Computed values

LAK on r2SCAN geometries gives an O atom (bonded to 2 In and 1 Zn; 3.81 Å from the defect) at an O vacancy holding one H (charge -1; as H on metal; the missing O was bonded to 2 In and 1 Zn; nearest metals Zn at 1.8 Å, In at 2.3 Å, In at 2.3 Å, Ga at 3.2 Å and Ga at 3.7 Å) in amorphous InGaZnO4 of low density (4.75 g/cm³) (remark: such values missed their lab check; a learned potential made the glass; metals trap two of the electrons, and in HSE06 such forms are almost never as stable as charge +1) a quadrupole coupling C_Q of ¹⁷O of 3.72 MHz.
r²SCAN gives an O atom (bonded to 4 In; 3.84 Å from the defect) at an O vacancy (charge +2; the missing O was bonded to 2 In and 1 Zn; nearest metals In at 2.1 Å, Zn at 2.2 Å, In at 2.6 Å, In at 3.3 Å and In at 3.4 Å) in amorphous indium gallium zinc oxide with an atomic ratio of In:Ga:Zn = 10:1:1 (remark: such values missed their lab check; a learned potential made the glass) a quadrupole coupling C_Q of ¹⁷O of 2.15 MHz and a field-gradient asymmetry η of 0.40.